RPBE//rev-vdW-DF2 gives Ir(111) with adsorbed IrO3 (remark: the same calculation in rev-vdW-DF2 missed its lab check on binding energies) a free energy of adsorption with harmonic vibrational contributions at 200 °C and 10 Pa of -0.52 eV, a free energy of adsorption with harmonic vibrational contributions at 300 °C and 10 Pa of -0.24 eV and a free energy of adsorption with harmonic vibrational contributions at 400 °C and 10 Pa of 0.04 eV.
scalar-relativistic r²SCAN predicts that the Na + Pb system (two neutral atoms in free space) (lowest electronic state found, classical scattering, repulsive part of the potential, Pb projectile on a stationary Na target, lab-frame energy) (remark: not checked against measurements) has a Sn at 1001 eV of 715 eV Å², a Sn at 3004 eV of 1300 eV Å², a Sn at 10013 eV of 2200 eV Å² and a Sn at 30038 eV of 3270 eV Å².
transition-state theory on ωB97M-V//PBE0-D3(BJ) predicts that the gas-phase reaction SiH3Cl + H2O → SiH2Cl(OH) + H2 (remark: not checked against measurements; the barrier from the reactants' complex may be much higher) has a log10 of the reaction frequency per molecule (s⁻¹) in 100 Pa of co-reactant at 200 °C of -11.3, a log10 of the reaction frequency per molecule (s⁻¹) in 100 Pa of co-reactant at 300 °C of -8.7 and a log10 of the reaction frequency per molecule (s⁻¹) in 100 Pa of co-reactant at 400 °C of -7.0.
HSE06 hybrid DFT gives the (-112) TB in β-Ga2O3 (remark: from thin grains and few k-points, so it can be tenths of an eV off; the two grains' band edges are offset, which narrows the gap) a computed energy gap Eg of 3.86 eV, a highest occupied eigenvalue relative to the bulk VBM of -0.01 eV and a lowest unoccupied level minus the bulk CBM of 0.09 eV.